DFT results

formula & symmetry & case & method & result \\
\hline
BeCu$_2$GeS$_4$ & No. 121 & - & AMSET without the carriers' screening of phonons (r²SCAN's bands fitted to HSE06's, with spin-orbit coupling) & mobility of electrons at 600 K by AMSET 58 cm²/(V s); Seebeck coefficient with 10¹⁹ electrons per cm³ at 600 K by AMSET -358 μV/K; mobility of electrons at 600 K by AMSET along the second-best axis 74 cm²/(V s); rate at which polar phonons scatter electrons in the pure crystal at 600 K 52.8 per ps; share of polar phonons in the pure crystal's scattering of electrons at 600 K 87 %; conductivity with 10¹⁹ electrons per cm³ at 600 K by AMSET 60 S/cm \\
Mg$_2$SeS & No. 166 & temperature: 600, bands: hse06, carriers: electrons, doping: 19 & AMSET without the carriers' screening of phonons (r²SCAN's bands fitted to HSE06's, with spin-orbit coupling) & mobility of electrons at 600 K by AMSET 25 cm²/(V s); mobility of electrons at 600 K by AMSET along the second-best axis 25 cm²/(V s); share of polar phonons in the pure crystal's scattering of electrons at 600 K 99 %; rate at which polar phonons scatter electrons in the pure crystal at 600 K 213.5 per ps; mobility with 10¹⁹ electrons per cm³ at 600 K by AMSET 23 cm²/(V s); conductivity with 10¹⁹ electrons per cm³ at 600 K by AMSET 36 S/cm \\
CdCu$_2$SiSe$_2$S$_2$ & No. 5 & - & AMSET without the carriers' screening of phonons (r²SCAN's bands fitted to HSE06's, with spin-orbit coupling) & mobility of electrons at 600 K by AMSET 114 cm²/(V s); peak power factor with electrons at 600 K by AMSET 5.3 μW/(cm K²); Seebeck coefficient with 10¹⁹ electrons per cm³ at 600 K by AMSET -189 μV/K; peak figure of merit with electrons at 600 K for an assumed lattice 0.26; mobility of electrons at 600 K by AMSET along the second-best axis 118 cm²/(V s); rate at which polar phonons scatter electrons in the pure crystal at 600 K 70.4 per ps \\
chalcopyrite AlCuS$_2$ & - & - & AMSET without the carriers' screening of phonons (r²SCAN's bands fitted to HSE06's, with spin-orbit coupling) & mobility of electrons at 600 K by AMSET 64 cm²/(V s); peak power factor with electrons at 600 K by AMSET 23.2 μW/(cm K²); Seebeck coefficient with 10¹⁹ electrons per cm³ at 600 K by AMSET -358 μV/K; peak figure of merit with electrons at 600 K for an assumed lattice 0.71; mobility of electrons at 600 K by AMSET along the second-best axis 70 cm²/(V s); rate at which polar phonons scatter electrons in the pure crystal at 600 K 61.9 per ps \\
Bi$_2$OS$_2$ & No. 129 & - & AMSET without the carriers' screening of phonons (r²SCAN's bands fitted to HSE06's, with spin-orbit coupling) & mobility of electrons at 600 K by AMSET 51 cm²/(V s); peak power factor with electrons at 600 K by AMSET 16.5 μW/(cm K²); Seebeck coefficient with 10¹⁹ electrons per cm³ at 600 K by AMSET -335 μV/K; peak figure of merit with electrons at 600 K for an assumed lattice 0.70; mobility of electrons at 600 K by AMSET along the second-best axis 77 cm²/(V s); rate at which polar phonons scatter electrons in the pure crystal at 600 K 155.8 per ps \\
CuNa$_2$As & No. 63 & - & AMSET without the carriers' screening of phonons (r²SCAN's bands fitted to HSE06's, with spin-orbit coupling) & mobility of electrons at 600 K by AMSET 42 cm²/(V s); peak power factor with electrons at 600 K by AMSET 18.9 μW/(cm K²); Seebeck coefficient with 10¹⁹ electrons per cm³ at 600 K by AMSET -358 μV/K; peak figure of merit with electrons at 600 K for an assumed lattice 0.66; mobility of electrons at 600 K by AMSET along the second-best axis 33 cm²/(V s); rate at which polar phonons scatter electrons in the pure crystal at 600 K 115.2 per ps \\
Ga$_2$BaSiSe$_6$ & No. 1 & - & AMSET without the carriers' screening of phonons (r²SCAN's bands fitted to HSE06's, with spin-orbit coupling) & mobility of electrons at 600 K by AMSET 9 cm²/(V s); peak power factor with electrons at 600 K by AMSET 5.8 μW/(cm K²); Seebeck coefficient with 10¹⁹ electrons per cm³ at 600 K by AMSET -364 μV/K; peak figure of merit with electrons at 600 K for an assumed lattice 0.25; mobility of electrons at 600 K by AMSET along the second-best axis 4 cm²/(V s); rate at which polar phonons scatter electrons in the pure crystal at 600 K 335.4 per ps \\
MgAg$_2$SiSe$_4$ & No. 82 & temperature: 600, bands: hse06, carriers: electrons, doping: 19 & AMSET without the carriers' screening of phonons (r²SCAN's bands fitted to HSE06's, with spin-orbit coupling) & mobility of electrons at 600 K by AMSET 93 cm²/(V s); mobility of electrons at 600 K by AMSET along the second-best axis 91 cm²/(V s); share of polar phonons in the pure crystal's scattering of electrons at 600 K 93 %; rate at which polar phonons scatter electrons in the pure crystal at 600 K 89.2 per ps; mobility with 10¹⁹ electrons per cm³ at 600 K by AMSET 73 cm²/(V s); conductivity with 10¹⁹ electrons per cm³ at 600 K by AMSET 117 S/cm \\